Simulation summary

Formula  Space group  System  Functional  Remark  Result
Ti₂Co₃NiAl₁₀  Amm2  +1.6% uniaxial strain along [010]  r2SCAN meta-GGA  -  electronic DOS in a window of about ±0.4 eV centered on the Fermi energy 0.433 states/eV per atom; strain energy 2.775 meV per atom; uniaxial stress σ (positive in tension) 3.844 GPa
Nb₄Co₃Ni₃Cu₂  Pm  -1.6% biaxial strain in the (001) plane  DFT (PBEsol)  -  electronic DOS in a window of about ±0.4 eV centered on the Fermi energy 1.182 states/eV per atom; strain energy 8.599 meV per atom; mean in-plane stress σ∥ (positive = tensile) -7.046 GPa
Au₆Sn₅  C2/c  +0.75% biaxial strain in the (001) plane  r2SCAN meta-GGA  -  electronic DOS in a window of about ±0.4 eV centered on the Fermi energy 0.371 states/eV per atom; strain energy 0.952 meV per atom; mean in-plane stress σ∥ (positive = tensile) -0.143 GPa
CrRu₂MgZn  Pmmn  +2.25% biaxial strain in the (100) plane, other dimensions held  r2SCAN+SOC  -  electronic DOS in a window of about ±0.4 eV centered on the Fermi energy 0.695 states/eV per atom
Ni₁₁Si₅  Pm3̄m  -  DFT-LDA  -  electronic DOS in a window of about ±0.4 eV centered on the Fermi energy 0.576 states/eV per atom
Nb₇C₂N₅  Immm  -1% biaxial strain in the (010) plane  r2SCAN meta-GGA  -  electronic DOS in a window of about ±0.4 eV centered on the Fermi energy 0.415 states/eV per atom; strain energy 4.848 meV per atom; mean in-plane stress σ∥ (positive = tensile) -7.085 GPa
Li₂WF₆  P3̄1m  P-31m order with 67% unlike pairs  OFR2  doubtful: the average over energy may be far from the value at the Fermi level itself, and can even change the other way  electronic DOS in a window of about ±0.4 eV centered on the Fermi energy 0.900 states/eV per atom
TaMo₃Se₈  P6̄m2  +1.6% biaxial strain in the (0001) plane, other dimensions held  rev-vdW-DF2  -  electronic DOS in a window of about ±0.4 eV centered on the Fermi energy 0.215 states/eV per atom; strain energy 6.709 meV per atom; mean in-plane stress σ∥ (positive = tensile) 3.271 GPa
Cu₂HgSnSSe₃  Amm2  -  DFT (PBEsol)  -  electronic DOS in a window of about ±0.4 eV centered on the Fermi energy 0.317 states/eV per atom; relative energy E_rel (reference: Cm ordering) 44.71 meV per atom
Ta2Pd2GeSi  Pmc21  -  vdW-DF2  -  electronic DOS in a window of about ±0.4 eV centered on the Fermi energy 0.567 states/eV per atom
SnNb₃Se₆Te₂  P3m1  at 4.5 GPa  r2SCAN+rVV10  -  electronic DOS in a window of about ±0.4 eV centered on the Fermi energy 0.544 states/eV per atom
SnHg2STe2  C2/m  on the lattice of SnPb2STe2  r2SCAN meta-GGA  -  electronic DOS in a window of about ±0.4 eV centered on the Fermi energy 0.322 states/eV per atom
TaW₃S₇Te  P3m1  -1.5% uniaxial strain along [11-20]  rev-vdW-DF2  -  electronic DOS in a window of about ±0.4 eV centered on the Fermi energy 0.239 states/eV per atom; strain energy 2.967 meV per atom; uniaxial stress σ (positive in tension) -3.231 GPa
UTcC₂  Pnma  +1.5% shear strain between [001] and [100]  HSE06 hybrid DFT  -  electronic DOS in a window of about ±0.4 eV centered on the Fermi energy 0.657 states/eV per atom; strain energy 0.735 meV per atom; σ_shear 1.171 GPa
Co₂Cu₃NiAl₆  Pm  +4.5% uniaxial strain along [001], other dimensions held  WC  -  electronic DOS in a window of about ±0.4 eV centered on the Fermi energy 0.399 states/eV per atom
ZrMo₃Se₂Te₆  P3m1  -  r2SCAN+rVV10  -  electronic DOS in a window of about ±0.4 eV centered on the Fermi energy 0.234 states/eV per atom